compound & space group & system & functional & remark & result \\
\hline
hydroxylated monoclinic HfO$_2$ (001) facet with 7.6 μ-OH groups per nm² & - & surface Hf atom (bonded to 6 O, and to O of the adsorbate; 1.1 Å below the adsorbate-free surface's top heavy atom) beside intact adsorbed iPrOH, at a coverage of 0.95/nm² & r2SCAN on r2SCAN+rVV10 geometries & - & ground-state partial charge on Hf from Bader analysis 2.64 e; atoms-in-molecules (AIM) charge on Hf with the core vacancy present and its charge counted 2.80 e \\
nickel silicide Ni$_2$Si & Pnma, orthorhombic & vacancy-mediated Hf diffusion, Ni-site species + V_Ni pair, cell setting with b < a < c & r²SCAN & - & Q$_{Bader}$(Hf), lowest-energy state 1.63 e; local magnetic moment on Hf in the most stable configuration 0 μ_B; relaxation volume in the lowest-energy state 7.5 Å^3; d$_{min}$(Hf-Ni) in the lowest-energy configuration 2.60 Å; d$_{min}$(Hf-Si) in the lowest-energy configuration 2.62 Å \\
single Hf atom on bicrystalline freestanding monolayer h-BN, 21.8° tilt boundary, 5-7 ring structure with N-N bonds & - & landing site for approach from below & r2SCAN+rVV10 & - & electrons lost by Hf according to Bader charge analysis 0.68 e; Hirshfeld spin moment of Hf 0.11 μ_B; total magnetization 0.0 μ_B; nearest-neighbor Hf–B distance 2.32 Å; nearest-neighbor Hf–N distance 2.33 Å \\
amorphous InGaZnO$_4$ with a surface OH density of 6.9 nm⁻² & - & Hf atom (in C6H16HfN2; bonded to 2 N, and to 3 O of the surface) of the adsorbed product of the step O-H* + O-Hf(NEtMe)3* → (O)2Hf(NEtMe)2* + HNEtMe (earlier: Hf(NEtMe)4 binds at O-H and loses NEtMe as HNEtMe), at a coverage of 0.86/nm² & r2SCAN on r2SCAN+rVV10 geometries & one small patch, and a learned potential made the glass; the surface is metastable, as it has a lower form; the product may have lower forms & ground-state partial charge on Hf from Bader analysis 2.43 e; atoms-in-molecules (AIM) charge on Hf with the core vacancy present and its charge counted 2.50 e; adsorbate Bader electron gain in the core-hole state (overstates charge transfer) 0.52 \\
Ru-Ti compound RuTi & Pm$\bar{3}$m, cubic & vacancy-mediated Hf diffusion, initial configuration Hf on Ru site plus V(Ru), ground-state pair has Hf shifted to the Ti site & r²SCAN & a structure wasn't relaxed in its final electronic state & net Bader charge of the Hf atom in the transition state 1.30 e; magnetic moment of Hf at the transition state 0.1 μ_B; saddle-point relaxation volume 11.1 Å^3; nearest hafnium-ruthenium distance at the transition state 2.46 Å; nearest hafnium-titanium distance at the transition state 2.76 Å \\
Ta4N3 & I4/mmm & Hf on Ta's site, vacancy-ordered rock-salt structure, the lowest of the inequivalent sites & r²SCAN & - & QTAIM atomic charge q(Hf) 1.86 e; local magnetic moment on Hf 0 μ_B; V$_{rel}$ 2.1 Å^3; shortest Hf-N interatomic distance 2.21 Å \\
β-Si3N4(0001) with 6.0 NH2 and 6.0 NH per nm² & - & Hf atom (in Cl3H5HfN3Ti; bonded to 3 N, and to 3 N of the surface) of the adsorbed product of the step Hf-N-H* + TiCl4 → Hf-N-TiCl3* + HCl (earlier: HfCl4 binds at N-H and loses Cl as HCl, then NH3 replaces the grafted group's Cl with NH2, releasing HCl (three times)), coverage 0.67 per nm² & r2SCAN on r2SCAN+rVV10 geometries & the product may have lower forms & ground-state partial charge on Hf from Bader analysis 2.48 e; atoms-in-molecules (AIM) charge on Hf with the core vacancy present and its charge counted 2.53 e; adsorbate Bader electron gain in the core-hole state (overstates charge transfer) 0.44 \\
Ru & P6$_3$/mmc, hexagonal & Hf_Ru at the (10$\bar{1}$1) CTB & r²SCAN & - & Bader charge of Hf at the tighter fault-plane site 1.56 e; distance from Hf to its nearest atom, on the tighter site in the fault plane 2.593 Å; Q$_{Bader}$(Hf), far from the fault 1.61 e; d$_{NN}$(Hf) far from the fault 2.705 Å; V$_{rel}$ (far from the fault) 6.3 Å^3 \\
hafnium zirconium oxide HfZrO$_4$ & Pc, monoclinic & La at the Hf position complexed with a vacant O site (LaHf–VO), polar orthorhombic phase, Hf and Zr in alternate (001) planes, charge +1, on the O site with 2 Hf at 2.04 to 2.13 Å and 1 Zr at 2.17 Å, atom: Hf with 6 O at 1.99 to 2.23 Å, 2.4 Å from the defect & r²SCAN & - & ground-state q$_{Bader}$(Hf) 2.60 e; change in Hf Bader charge relative to the perfect crystal -0.06 e \\
Re & P6$_3$/mmc, hexagonal & vacancy-mediated Hf diffusion, replacing rhenium, with a rhenium-site vacancy as its partner & r²SCAN & - & net Bader charge of the Hf atom in the transition state 1.53 e; magnetic moment of Hf at the transition state 0 μ_B; saddle-point relaxation volume 2.6 Å^3; nearest hafnium-rhenium distance at the transition state 2.73 Å \\
cubic Y$_2$O$_3$ & - & Hf at the Y position complexed with a vacant O site (HfY–VO), charge +1, on the Y site with 6 O at 2.25 to 2.33 Å, atom: Hf with 5 O at 2.07 to 2.19 Å, part of the defect & r²SCAN & the vacancy's electrons may be shared out unevenly & ground-state q$_{Bader}$(Hf) 1.68 e \\
Co(0001) (clean surface) & - & Hf atom (bonded to 4 F, and to 2 Co of the surface) of intact adsorbed HfF4, at a coverage of 1.19/nm² & r2SCAN on r2SCAN+rVV10 geometries & - & ground-state partial charge on Hf from Bader analysis 2.55 e; atoms-in-molecules (AIM) charge on Hf with the core vacancy present and its charge counted 2.41 e; Hf atomic spin moment (ground state) -0.08 μ_B; on-site spin magnetic moment μ$_s$ of Hf (XPS final state, with core hole) -0.14 μ_B; adsorbate Bader electron gain in the core-hole state (overstates charge transfer) 0.93 \\
amorphous Ta2O5 with 4.7 OH per nm² & - & Hf atom (in C7H12HfNO; bonded to N, O and 5 C, and to 2 O of the surface) of the adsorbed product of the step O-Hf(C5H5)(NMe2)2* + H2O → O-Hf(C5H5)(NMe2)(OH)* + HNMe2 (earlier: HfCp(NMe2)3 binds at O-H and loses NMe2 as HNMe2), coverage 0.79 per nm² & r2SCAN on r2SCAN+rVV10 geometries & one small patch, and a learned potential made the glass; the surface is metastable, as it has a lower form; the product may have lower forms & ground-state partial charge on Hf from Bader analysis 2.42 e; atoms-in-molecules (AIM) charge on Hf with the core vacancy present and its charge counted 2.43 e; adsorbate Bader electron gain in the core-hole state (overstates charge transfer) 0.31 \\